DFT results

| formula | symmetry | system | method | remark | result |
|---|---|---|---|---|---|
| trigonal Al₂SiGeO₆ | P31m | - | TASK | - | theoretical energy gap 6.31 eV |
| tetragonal Zr₂PdAu₃ | P4mm | nickel at the palladium position (NiPd), 1 out of 4 | r2SCAN-L | doubtful: it includes the strain energy of another functional's geometry | ΔE_sub 0.78 eV |
| hexagonal MgIn₂P₂ | P6₃/mmc | (101̄0) surface, film 13.6 angstroms in thickness | DFT-r2SCAN | - | surface energy 1.21 J/m^2 |
| Ru3CuAl2 | P-3m1 | (10-10) surface, 3.6 Å film | rev-vdW-DF2 | - | electron work function 4.65 eV |
| monoclinic Fe₅Sn | C2/m | (010) surface, film 8.2 angstroms in thickness | HSE12s | - | density of electronic states g(E) within roughly 0.2 eV on either side of the Fermi level 0.290 states/eV per atom; spin polarisation near the Fermi level -21.13 %; maximum spin magnetic moment on a single atom 3.368 μ_B |
| monoclinic Zr₂VTe₄ | C2/m | - | PBEsol+DMFT | - | max. long-lived d moment (PM state) 2.809 μ_B; maximum instantaneous local moment of a d shell 3.059 μ_B |
| orthorhombic HgZnSSe | P222₁ | - | DFT-PBEsol | - | bulk modulus K 63 GPa |
| tetragonal Fe₄AlSi₃ | P4/mmm | indium at the aluminum position (InAl), 1 out of 4 | DFT (LDA) | doubtful: it includes the strain energy of another functional's geometry | ΔE_sub 3.18 eV |